HSE run on FeSbSe [P21/c] finished: theoretical smallest valence-to-conduction band gap at the same k-point = 1.428 eV
rVV10 run on tetragonal PdTa(100) surface [P4/nmm], 9.8 Å film (remark: doubtful: it includes the strain energy of another functional's geometry) finished: surface energy σ = 2.65 J/m^2
HSE run on monoclinic MoSr₂O₅ [C2/m], Sr-site Pb (6-fold site), 1 in 8 finished: theoretical widest gap in the density of states around EF = 4.083 eV, theoretical energy gap between occupied and unoccupied states = 4.083 eV
HSE12 run on Sr5CaO6 [C2/m], (010) surface, 10.8 Å film finished: electron affinity (EA) = 0.94 eV
HSE run on trigonal TiZr₃As₄(112̄0) surface [P3m1], 7.5 Å film finished: theoretical band-gap energy = 0.00 eV
r²SCAN run on rock-salt YSb(001) surface [Fm3̄m], 9.2 Å film finished: D(E) averaged from about 0.2 eV below to about 0.2 eV above EF = 0.088 states/eV per atom
GGA-PBEsol run on wurtzite AlN, Al-site vanadium, 1 in 36 finished: net μ_spin per cell = 2 μB, largest atomic spin magnetic moment = 1.485 μB
GGA-PBEsol run on AlAu₂Ti, (110)-oriented slab, about 9 Å thick finished: D(E) averaged from about 0.2 eV below to about 0.2 eV above EF = 0.654 states/eV per atom, degree of spin polarisation around EF = 21.86 %, largest atomic spin magnetic moment = 0.845 μB
optB88-vdW run on tetragonal AlGa₃Ir₄Ca₂ [P4̄m2], neutral Ca vacancy, 30-atom cell, from the pure elements (remark: doubtful: it includes the strain energy of another functional's geometry) finished: defect formation energy = 3.96 eV
GGA-PBEsol run on cubic PdIrHfSc(110) surface [F4̄3m], 6.9 Å film finished: surface energy σ = 1.61 J/m^2
HSE run on rhombohedral SnPb₃O₆ [R3̄], Sn-site As, 1 in 4 (remark: doubtful: it includes the strain energy of another functional's geometry) finished: energy of substitution = 1.69 eV
DFT-LDA run on monoclinic InRbAs [C2/m] finished: theoretical widest gap in the density of states around EF = 0.220 eV, theoretical energy gap between occupied and unoccupied states = 0.220 eV
MVS run on monoclinic Ag₃CuBa₂O₄ [C2/m] finished: theoretical band-gap energy = 1.98 eV
r2SCAN+rVV10 run on orthorhombic AlGa₇P₆As₂ [Cmm2], As-site Si, 1 in 4 (remark: doubtful) finished: net μ_spin per cell = 0.332 μB, largest atomic spin magnetic moment = 0.076 μB
GGA-PBEsol run on Ca2Al2O5 [Ima2], Gd substituting for Ca, 1 in 8 finished: a-axis lattice constant = 14.41 Å, lattice parameter b = 5.392 Å, cell length c = 5.241 Å, ⟨d⟩ from the doped site to its 7 NNs = 2.439 Å, atomic volume change ΔΩ/Ω0 = 0.738 %
r²SCAN run on rhombohedral IrCa₄O₆ [R3̄c], Ir-site Mn, 1 in 4 finished: a-axis lattice constant = 9.280 Å, cell length c = 11.13 Å, ⟨d⟩ from the doped site to its 6 NNs = 1.925 Å, atomic volume change ΔΩ/Ω0 = -0.945 %